{"formula": "Ti4C2SbTe", "sg": "P-6m2, #187", "xc": "hybrid DFT (HSE06)", "calculated VBM–CBM gap [eV]": 0.0}
{"formula": "CS2", "sg": "Cmce, #64", "case": "at 1.5 GPa", "xc": "rVV10", "calculated VBM–CBM gap [eV]": 2.4}
{"formula": "TaLaBa2O6", "sg": "R-3, #148", "case": "-3% biaxial strain in the (0001) plane, other dimensions held", "xc": "HSEsol", "calculated VBM–CBM gap [eV]": 5.2}
{"formula": "zincblende AlP", "sg": "F-43m, #216", "case": "+3% biaxial strain in the (111) plane, other dimensions held", "xc": "r2SCAN0", "calculated VBM–CBM gap [eV]": 3.1, "experiment": "unstrained AlP (F-43m): band gap = 2.5 eV (300 K)"}
{"formula": "AgAl", "sg": "Cmcm", "case": "on the lattice of AgSn", "xc": "hybrid DFT (HSE06)", "remark": "doubtful: it relaxed to a cell whose proportions differ from the given one's by over 8%", "calculated VBM–CBM gap [eV]": 0.0}
{"formula": "Sc3AlN4", "sg": "Cmmm", "xc": "hybrid DFT (HSE06)", "calculated VBM–CBM gap [eV]": 1.3}
{"formula": "BaSeBr", "sg": "Immm, #71", "xc": "B3PW91", "calculated VBM–CBM gap [eV]": 3.1}
{"formula": "Zn4S3Se", "sg": "P-4m2, #115", "xc": "DD-r2SCANH+SOC", "calculated VBM–CBM gap [eV]": 3.5}
{"formula": "kesterite SnZnCu2Se4", "case": "+1.5% shear strain between [110] and [001]", "xc": "HISS", "calculated VBM–CBM gap [eV]": 1.4, "experiment": "unstrained SnZnCu2Se4 (kesterite, I-4): band gap = 1.05 eV (300 K, direct)"}
{"formula": "Al3BP4", "sg": "R3m", "case": "on the lattice of Al3BAs4", "xc": "PBE0", "calculated VBM–CBM gap [eV]": 2.3}
{"formula": "AlScN2", "sg": "C2/m, #12", "case": "+1% uniaxial strain along [100]", "xc": "DFT (r2SCAN)", "calculated VBM–CBM gap [eV]": 1.1}
{"formula": "BiSbOS2", "sg": "Ima2, #46", "xc": "LDA (VWN)", "calculated VBM–CBM gap [eV]": 0.9}